We ran LAK on r²SCAN geometries on an O atom (bonded to 1 In and 3 Zn; 3.18 Å from the defect) at an O vacancy (charge +2; the missing O was bonded to 1 In and 3 Zn; nearest metals Zn at 2.5 Å, In at 2.8 Å, Zn at 2.9 Å, Zn at 3.0 Å and Zn at 3.1 Å) in amorphous In-Zn oxide (In:Zn = 1:2) (remark: such values missed their lab check; a learned potential made the glass) and found that its ¹⁷O quadrupole coupling constant (C_Q) is 2.88 MHz.
When an O atom (bonded to 4 In; 3.91 Å from the defect) at an O vacancy (charge +2; the missing O was bonded to 3 In; nearest metals In at 2.3 Å, In at 2.3 Å, In at 2.4 Å, Zn at 3.1 Å and In at 3.6 Å) in a-In-Zn-O (cation ratio In:Zn = 2:1) is calculated with HSE06 on r²SCAN geometries (remark: such values missed their lab check; a learned potential made the glass), the ¹⁷O quadrupole coupling constant (C_Q) is -2.32 MHz.
We ran LAK on r²SCAN geometries on an O atom (bonded to 2 In and 2 Zn; 2.54 Å from the defect) at interstitial H (charge +1; as a hydroxyl; nearest metals Zn at 2.4 Å, Zn at 2.5 Å, Zn at 2.5 Å, In at 2.6 Å and In at 2.7 Å) in a-In–Ga–Zn–O with cation ratio In:Ga:Zn = 5:1:3 (remark: such values missed their lab check; a learned potential made the glass; the structure isn't a minimum in HSE06; includes a lasting rearrangement of the glass) and found that its ¹⁷O quadrupole coupling constant (C_Q) is 2.58 MHz.
When an O atom (bonded to 3 Ga; 3.75 Å from the defect) at interstitial H (charge -1; as a hydroxyl; nearest metals Ga at 2.4 Å, Ga at 2.6 Å, In at 2.7 Å, Ga at 2.9 Å and In at 2.9 Å) in a-In-Ga-O (cation ratio In:Ga = 1:2) is calculated with HSE06 on r²SCAN geometries (remark: such values missed their lab check; a learned potential made the glass; metals trap two of the electrons, and in HSE06 such forms are almost never as stable as charge +1; includes a lasting rearrangement of the glass), the ¹⁷O quadrupole coupling constant (C_Q) is 7.29 MHz.